{"formula": "rock salt AlN with Zn on 12.5% of the cation sites and Zr on 12.5% of the cation sites", "case": "stress-free, one quasi-random Al36Zn6Zr6N48 cell", "xc": "HSE06 on r²SCAN+rVV10 geometries", "remark": "not checked against measurements", "valence band offset relative to the wurtzite phase (anion-aligned) [eV]": 0.11, "E_CBM − E_CBM(wurtzite), aligned at the anions [eV]": -0.18}
{"formula": "zb-AlN:La with La on 8.33% of cation sites", "case": "zero external stress, random alloy modelled by one Al₄₄La₄N₄₈ SQS", "xc": "HSE06 on r²SCAN+rVV10 geometries", "remark": "not checked against measurements", "valence band offset relative to the wurtzite phase (anion-aligned) [eV]": -0.05, "E_CBM − E_CBM(wurtzite), aligned at the anions [eV]": -0.44}
{"formula": "AlN in the NaCl (B1) structure containing 12.5% beryllium and 12.5% silicon on the metal sites", "case": "zero external stress, random alloy modelled by one Al₃₆Be₆Si₆N₄₈ SQS", "xc": "HSE06 on r²SCAN+rVV10 geometries", "remark": "not checked against measurements", "valence band offset relative to the wurtzite phase (anion-aligned) [eV]": 0.27, "E_CBM − E_CBM(wurtzite), aligned at the anions [eV]": 0.50}
{"formula": "layered hexagonal phase of GaN with a boron cation fraction of 8.33%, constrained to stay flat", "case": "zero external stress, random alloy modelled by one Ga₄₄B₄N₄₈ SQS", "xc": "HSE06 on r²SCAN+rVV10 geometries", "remark": "not checked against measurements", "valence band offset relative to the wurtzite phase (anion-aligned) [eV]": 0.10, "E_CBM − E_CBM(wurtzite), aligned at the anions [eV]": -0.20}
{"formula": "Hf-substituted GaN in the zinc blende structure, 18.8% of cation sites, charge-balanced by empty cation sites (6.25% of cation sites)", "case": "zero external stress, random alloy modelled by one Ga₃₆Hf₉N₄₈ SQS", "xc": "HSE06 on r²SCAN+rVV10 geometries", "remark": "not checked against measurements", "valence band offset relative to the wurtzite phase (anion-aligned) [eV]": -0.28, "E_CBM − E_CBM(wurtzite), aligned at the anions [eV]": -0.19}
{"formula": "zb-Al₀.₆₇Sc₀.₃₃N:Gd with Gd on 4.17% of cation sites", "case": "zero external stress, random alloy modelled by one Al₃₀Sc₁₆Gd₂N₄₈ SQS", "xc": "HSE06 on r²SCAN+rVV10 geometries", "remark": "not checked against measurements; 4f levels left out", "valence band offset relative to the wurtzite phase (anion-aligned) [eV]": 0.01, "E_CBM − E_CBM(wurtzite), aligned at the anions [eV]": -0.64}
{"formula": "AlN in the NaCl (B1) structure containing 4.17% magnesium and 4.17% hafnium on the metal sites", "case": "zero external stress, random alloy modelled by one Al₄₄Mg₂Hf₂N₄₈ SQS", "xc": "HSE06 on r²SCAN+rVV10 geometries", "remark": "not checked against measurements", "valence band offset relative to the wurtzite phase (anion-aligned) [eV]": 0.76, "E_CBM − E_CBM(wurtzite), aligned at the anions [eV]": -0.20}
{"formula": "layered hexagonal phase of Ga₀.₇₅Sc₀.₂₅N with a gadolinium cation fraction of 12.5%, constrained to stay flat", "case": "zero external stress, random alloy modelled by one Ga₃₀Sc₁₂Gd₆N₄₈ SQS", "xc": "HSE06 on r²SCAN+rVV10 geometries", "remark": "not checked against measurements; 4f levels left out", "valence band offset relative to the wurtzite phase (anion-aligned) [eV]": 0.84, "E_CBM − E_CBM(wurtzite), aligned at the anions [eV]": -0.09}
{"formula": "layered hexagonal (held flat) Al0.75Sc0.25N with Si on 18.8% of the cation sites and compensating vacancies on 6.25% of the cation sites", "case": "stress-free, one quasi-random Al24Sc12Si9N48 cell", "xc": "HSE06 on r²SCAN+rVV10 geometries", "remark": "not checked against measurements", "valence band offset relative to the wurtzite phase (anion-aligned) [eV]": 0.50, "E_CBM − E_CBM(wurtzite), aligned at the anions [eV]": -0.17}
{"formula": "rock salt Al0.75Sc0.25N with Zn on 2.08% of the cation sites and O on 2.08% of the anion sites", "case": "stress-free, one quasi-random Al35Sc12ZnN47O cell", "xc": "HSE06 on r²SCAN+rVV10 geometries", "remark": "not checked against measurements", "valence band offset relative to the wurtzite phase (anion-aligned) [eV]": 0.95, "E_CBM − E_CBM(wurtzite), aligned at the anions [eV]": -0.64}
{"formula": "layered hexagonal phase of Al₀.₈₃Sc₀.₁₇N with a lanthanum cation fraction of 12.5%, constrained to stay flat", "case": "zero external stress, random alloy modelled by one Al₃₄Sc₈La₆N₄₈ SQS", "xc": "HSE06 on r²SCAN+rVV10 geometries", "remark": "not checked against measurements", "valence band offset relative to the wurtzite phase (anion-aligned) [eV]": 0.44, "E_CBM − E_CBM(wurtzite), aligned at the anions [eV]": -0.34}
{"formula": "Hf-substituted Al₀.₆₇Sc₀.₃₃N in the zinc blende structure, 12.5% of cation sites, charge-balanced by empty cation sites (4.17% of cation sites)", "case": "zero external stress, random alloy modelled by one Al₂₄Sc₁₆Hf₆N₄₈ SQS", "xc": "HSE06 on r²SCAN+rVV10 geometries", "remark": "not checked against measurements", "valence band offset relative to the wurtzite phase (anion-aligned) [eV]": 0.28, "E_CBM − E_CBM(wurtzite), aligned at the anions [eV]": -0.68}
{"formula": "Ca-Zr codoped zincblende AlN with 8.33% and 8.33% of the cations replaced, respectively", "case": "zero external stress, random alloy modelled by one Al₄₀Ca₄Zr₄N₄₈ SQS", "xc": "HSE06 on r²SCAN+rVV10 geometries", "remark": "not checked against measurements", "valence band offset relative to the wurtzite phase (anion-aligned) [eV]": 0.05, "E_CBM − E_CBM(wurtzite), aligned at the anions [eV]": -0.35}
{"formula": "rock-salt Al₀.₆₇Sc₀.₃₃N doped with 16.7 at.% Lu (cation basis)", "case": "zero external stress, random alloy modelled by one Al₂₄Sc₁₆Lu₈N₄₈ SQS", "xc": "HSE06 on r²SCAN+rVV10 geometries", "remark": "not checked against measurements", "valence band offset relative to the wurtzite phase (anion-aligned) [eV]": 1.07, "E_CBM − E_CBM(wurtzite), aligned at the anions [eV]": -1.26}
{"formula": "zinc and molybdenum co-doped AlN, hexagonal BN-like polymorph with planarity enforced, 6.25% and 2.08% of cation sites respectively", "case": "zero external stress, random alloy modelled by one Al₄₄Zn₃MoN₄₈ SQS", "xc": "HSE06 on r²SCAN+rVV10 geometries", "remark": "not checked against measurements", "valence band offset relative to the wurtzite phase (anion-aligned) [eV]": 0.76, "E_CBM − E_CBM(wurtzite), aligned at the anions [eV]": 0.09}
{"formula": "zinc blende GaN with Ca on 33.3% of the cation sites and Ta on 16.7% of the cation sites", "case": "stress-free, one quasi-random Ga24Ca16Ta8N48 cell", "xc": "HSE06 on r²SCAN+rVV10 geometries", "remark": "not checked against measurements", "valence band offset relative to the wurtzite phase (anion-aligned) [eV]": -0.01, "E_CBM − E_CBM(wurtzite), aligned at the anions [eV]": -0.28}
{"formula": "rock-salt Al₀.₆₇Sc₀.₃₃N doped with 16.7 at.% Y (cation basis)", "case": "zero external stress, random alloy modelled by one Al₂₄Sc₁₆Y₈N₄₈ SQS", "xc": "HSE06 on r²SCAN+rVV10 geometries", "remark": "not checked against measurements", "valence band offset relative to the wurtzite phase (anion-aligned) [eV]": 0.98, "E_CBM − E_CBM(wurtzite), aligned at the anions [eV]": -1.16}
{"formula": "AlN in the NaCl (B1) structure containing 25% zinc and 8.33% tungsten on the metal sites", "case": "zero external stress, random alloy modelled by one Al₃₂Zn₁₂W₄N₄₈ SQS", "xc": "HSE06 on r²SCAN+rVV10 geometries", "remark": "not checked against measurements", "valence band offset relative to the wurtzite phase (anion-aligned) [eV]": -0.66, "E_CBM − E_CBM(wurtzite), aligned at the anions [eV]": 0.17}
{"formula": "layered hexagonal (held flat) Ga0.75Sc0.25N with compensating vacancies on 4.17% of the cation sites and compensating vacancies on 4.17% of the N sites", "case": "zero external stress, random alloy modelled by one Ga₃₄Sc₁₂N₄₆ SQS", "xc": "HSE06 on r²SCAN+rVV10 geometries", "remark": "not checked against measurements", "valence band offset relative to the wurtzite phase (anion-aligned) [eV]": 0.34, "E_CBM − E_CBM(wurtzite), aligned at the anions [eV]": -0.61}
{"formula": "rock-salt Al₀.₆₇Sc₀.₃₃N doped with 8.33 at.% B (cation basis)", "case": "zero external stress, random alloy modelled by one Al₂₈Sc₁₆B₄N₄₈ SQS", "xc": "HSE06 on r²SCAN+rVV10 geometries", "remark": "not checked against measurements", "valence band offset relative to the wurtzite phase (anion-aligned) [eV]": 0.29, "E_CBM − E_CBM(wurtzite), aligned at the anions [eV]": -0.55}
{"formula": "rock-salt AlN doped with 33.3 at.% Dy (cation basis)", "case": "zero external stress, random alloy modelled by one Al₃₂Dy₁₆N₄₈ SQS", "xc": "HSE06 on r²SCAN+rVV10 geometries", "remark": "not checked against measurements; 4f levels left out", "valence band offset relative to the wurtzite phase (anion-aligned) [eV]": 0.66, "E_CBM − E_CBM(wurtzite), aligned at the anions [eV]": -0.52}
{"formula": "rock-salt Ga₀.₇₅Sc₀.₂₅N doped with 2.08 at.% In (cation basis)", "case": "zero external stress, random alloy modelled by one Ga₃₅Sc₁₂InN₄₈ SQS", "xc": "HSE06 on r²SCAN+rVV10 geometries", "remark": "not checked against measurements", "valence band offset relative to the wurtzite phase (anion-aligned) [eV]": 0.55, "E_CBM − E_CBM(wurtzite), aligned at the anions [eV]": -0.33}
{"formula": "layered hexagonal (held flat) AlN with In on 50% of the cation sites", "case": "stress-free, one quasi-random Al24In24N48 cell", "xc": "HSE06 on r²SCAN+rVV10 geometries", "remark": "not checked against measurements", "valence band offset relative to the wurtzite phase (anion-aligned) [eV]": 0.46, "E_CBM − E_CBM(wurtzite), aligned at the anions [eV]": 0.14}
{"formula": "zinc and tantalum co-doped GaN, hexagonal BN-like polymorph with planarity enforced, 16.7% and 8.33% of cation sites respectively", "case": "zero external stress, random alloy modelled by one Ga₃₆Zn₈Ta₄N₄₈ SQS", "xc": "HSE06 on r²SCAN+rVV10 geometries", "remark": "not checked against measurements", "valence band offset relative to the wurtzite phase (anion-aligned) [eV]": 0.03, "E_CBM − E_CBM(wurtzite), aligned at the anions [eV]": -0.16}
{"formula": "AlN in the flat-layer P6_3/mmc-type hexagonal structure (planarity imposed), cation sites 18.8% occupied by Hf and 6.25% vacant for charge neutrality", "case": "zero external stress, random alloy modelled by one Al₃₆Hf₉N₄₈ SQS", "xc": "HSE06 on r²SCAN+rVV10 geometries", "remark": "not checked against measurements", "valence band offset relative to the wurtzite phase (anion-aligned) [eV]": 0.32, "E_CBM − E_CBM(wurtzite), aligned at the anions [eV]": -0.30}
{"formula": "layered hexagonal phase of ZnO with a strontium cation fraction of 25%, constrained to stay flat", "case": "zero external stress, random alloy modelled by one Zn₃₆Sr₁₂O₄₈ SQS", "xc": "HSE06 on r²SCAN+rVV10 geometries", "remark": "not checked against measurements", "valence band offset relative to the wurtzite phase (anion-aligned) [eV]": 0.02, "E_CBM − E_CBM(wurtzite), aligned at the anions [eV]": 0.00}
{"formula": "layered hexagonal (held flat) Al0.67Sc0.33N with Lu on 2.08% of the cation sites", "case": "stress-free, one quasi-random Al31Sc16LuN48 cell", "xc": "HSE06 on r²SCAN+rVV10 geometries", "remark": "not checked against measurements", "valence band offset relative to the wurtzite phase (anion-aligned) [eV]": 1.30, "E_CBM − E_CBM(wurtzite), aligned at the anions [eV]": -0.69}
{"formula": "zinc blende AlN with Ca on 16.7% of the cation sites and Ta on 8.33% of the cation sites", "case": "stress-free, one quasi-random Al36Ca8Ta4N48 cell", "xc": "HSE06 on r²SCAN+rVV10 geometries", "remark": "not checked against measurements", "valence band offset relative to the wurtzite phase (anion-aligned) [eV]": 0.43, "E_CBM − E_CBM(wurtzite), aligned at the anions [eV]": -0.72}
{"formula": "rock salt AlN with Ga on 66.7% of the cation sites", "case": "stress-free, one quasi-random Ga32Al16N48 cell", "xc": "HSE06 on r²SCAN+rVV10 geometries", "remark": "not checked against measurements", "valence band offset relative to the wurtzite phase (anion-aligned) [eV]": 0.44, "E_CBM − E_CBM(wurtzite), aligned at the anions [eV]": -0.72}
{"formula": "AlN in the NaCl (B1) structure containing 8.33% magnesium and 8.33% titanium on the metal sites", "case": "zero external stress, random alloy modelled by one Al₄₀Mg₄Ti₄N₄₈ SQS", "xc": "HSE06 on r²SCAN+rVV10 geometries", "remark": "not checked against measurements", "valence band offset relative to the wurtzite phase (anion-aligned) [eV]": 0.54, "E_CBM − E_CBM(wurtzite), aligned at the anions [eV]": -0.25}
{"formula": "GaN in the NaCl (B1) structure containing 8.33% calcium and 8.33% silicon on the metal sites", "case": "zero external stress, random alloy modelled by one Ga₄₀Ca₄Si₄N₄₈ SQS", "xc": "HSE06 on r²SCAN+rVV10 geometries", "remark": "not checked against measurements", "valence band offset relative to the wurtzite phase (anion-aligned) [eV]": 0.02, "E_CBM − E_CBM(wurtzite), aligned at the anions [eV]": -0.30}
{"formula": "cubic (zinc blende) Al₀.₇₅Sc₀.₂₅N with 6.25 cation% substitutional Zn and compensating N vacancies (2.08% of N sites)", "case": "zero external stress, random alloy modelled by one Al₃₃Sc₁₂Zn₃N₄₇ SQS", "xc": "HSE06 on r²SCAN+rVV10 geometries", "remark": "not checked against measurements", "valence band offset relative to the wurtzite phase (anion-aligned) [eV]": 0.00, "E_CBM − E_CBM(wurtzite), aligned at the anions [eV]": -1.21}